First-principles data

ZnMgO2 [P3m1], P3m1 chemical order, 33% hetero-pairs
functional: r2SCAN+D3(BJ)
remark: doubtful: it includes the strain energy of another functional's geometry
formation enthalpy: -2.3 eV per atom

Mg2Cd3S4Te [I-4m2]
functional: r2SCAN meta-GGA
formation enthalpy: -1.1 eV per atom

Hf2GeSiO8 [I-4m2]
functional: DFT (PBEsol)
formation enthalpy: -3.0 eV per atom

ZnCdSe2 [R3m]
functional: rev-vdW-DF2
formation enthalpy: -0.6 eV per atom

PbCdCu2 [Fm-3m]
functional: DFT-LDA
formation enthalpy: 0.3 eV per atom

Ti2WRuO8 [Cm]
functional: DFT-LDA
formation enthalpy: -2.6 eV per atom

Ge2BiSbTe5 [P1], P1 chemical order, 44% hetero-pairs
functional: DFT (PBEsol)
formation enthalpy: -0.1 eV per atom

RuCoSi4 [P4/mmm]
functional: r2SCAN meta-GGA
remark: doubtful: it includes the strain energy of another functional's geometry
formation enthalpy: -0.3 eV per atom

NiPt2CoSi4 [Pm]
functional: r2SCAN meta-GGA
remark: doubtful: it includes the strain energy of another functional's geometry
formation enthalpy: -0.6 eV per atom

MoPbO5 [Amm2]
functional: DFT (PBEsol)
formation enthalpy: -1.4 eV per atom

PdHfTe2S2 [P2/m]
functional: DFT (PBEsol)
formation enthalpy: -0.6 eV per atom

SnGe2Si3N8 [Pm]
functional: PBE+D3(BJ)
formation enthalpy: -0.5 eV per atom

Sr2KAsCl2 [P-6m2]
functional: PBE+D3(BJ)
formation enthalpy: -1.9 eV per atom

ZnHgCdSe3 [P3m1]
functional: DFT (PBE)
formation enthalpy: -0.5 eV per atom

NbSi2 [P6/mmm]
functional: r2SCAN+rVV10
remark: doubtful: it includes the strain energy of another functional's geometry
formation enthalpy: 0.0 eV per atom
lab value: NbSi2 (P6222): formation enthalpy = -32.1 kcal/mol (298 K)

ZnYLiP2 [Pmmm]
functional: LAK
remark: doubtful: it includes the strain energy of another functional's geometry
formation enthalpy: -0.7 eV per atom

Mo2STe3 [P3m1], P3m1 chemical order, 18% hetero-pairs
functional: PET-OMAD-S (machine-learned potential)
remark: doubtful: it includes the strain energy of another functional's geometry
formation enthalpy: -0.4 eV per atom

VNi3Li3O8 [R-3m]
functional: PBE+U
formation enthalpy: -1.7 eV per atom

AgAuNb2Sc2 [P-1], P-1 configuration
functional: optB86b-vdW
remark: doubtful: it includes the strain energy of another functional's geometry
formation enthalpy: -0.1 eV per atom

Zr2S2TeSe [P3m1]
functional: optB88-vdW
formation enthalpy: -1.5 eV per atom

rock-salt TiC
functional: rSCAN
formation enthalpy: -1.0 eV per atom
lab value: formation enthalpy = -184.1 kJ/mol, or -0.954 eV/atom (298.15 K, oxygen bomb calorimetry)

ZrGeSiN4 [Cm]
functional: PET-OMAD-S (machine-learned potential)
formation enthalpy: -0.7 eV per atom

Cu4Pt [Immm]
functional: r2SCAN meta-GGA
remark: doubtful: it includes the strain energy of another functional's geometry
formation enthalpy: -0.1 eV per atom

LiSbO2 [C2/c]
functional: DFT (PBEsol)
formation enthalpy: -1.3 eV per atom

ZrMoTi2Si4 [Pmm2]
functional: r2SCAN meta-GGA
formation enthalpy: -0.4 eV per atom

GaNaS2 [P-6m2]
functional: PBE+D3(BJ)
formation enthalpy: -0.3 eV per atom

GaAgPtCd [F-43m]
functional: MACE-MPA-0 (machine-learned potential)
formation enthalpy: -0.1 eV per atom

SnGeSi2O8 [Imm2]
functional: DFT (PBEsol)
formation enthalpy: -2.2 eV per atom

TiCaO3 [P4mm]
functional: DFT (PBEsol)
formation enthalpy: -3.2 eV per atom
lab value: TiCaO3 (β): formation enthalpy = -1660.6 kJ/mol, or -3.4423 eV/atom (298 K)

SiO2 [Ima2]
functional: MACE-MPA-0 (machine-learned potential)
formation enthalpy: -3.0 eV per atom
lab value: SiO2 (alpha quartz, P3121): formation enthalpy = -910.94 kJ/mol

MoWGeSi3 [P4mm]
functional: DFT (PBE)
remark: doubtful: it includes the strain energy of another functional's geometry
formation enthalpy: -0.3 eV per atom

In4YN5 [C2/m]
functional: r2SCAN+D3(BJ)
formation enthalpy: -0.4 eV per atom